DFT results

the reaction CH3C(CH)(O)O* → CH3C(O)O* + CH* on Ru(10-11)
functional: harmonic transition-state theory on optB88-vdW//rev-vdW-DF2
remark: the same calculation in rev-vdW-DF2 missed its lab check on barriers
200 °C forward rate constant, log10(k/s⁻¹): 10.7
300 °C forward rate constant, log10(k/s⁻¹): 11.2
400 °C forward rate constant, log10(k/s⁻¹): 11.5
log10 of the reverse reaction rate per site in s⁻¹ at unit coverages and 300 °C: -3.6

the reaction RhCp(CO)2* → RhCp(CO)* + CO* on Rh(111) precovered with 1.9 (Cp) per nm², 1.57 nm² cell
functional: harmonic transition-state theory on optB88-vdW//rev-vdW-DF2
remark: the same calculation in rev-vdW-DF2 missed its lab check on clean surfaces' barriers; may be too fast, as any rise to the separated fragments isn't counted
200 °C forward rate constant, log10(k/s⁻¹): 11.8
300 °C forward rate constant, log10(k/s⁻¹): 12.0
400 °C forward rate constant, log10(k/s⁻¹): 12.2
log10(s<sub>r</sub>) at 300 °C, with s<sub>r</sub> the reactive sticking coefficient without blocking by the layer: 0.0

the reaction BCl2* → BCl* + Cl* on Mo(110)
functional: harmonic transition-state theory on rev-vdW-DF2
remark: this method missed its lab check on barriers
200 °C forward rate constant, log10(k/s⁻¹): 12.3
300 °C forward rate constant, log10(k/s⁻¹): 12.4
400 °C forward rate constant, log10(k/s⁻¹): 12.4
log10 of the reverse reaction rate per site in s⁻¹ at unit coverages and 300 °C: 2.0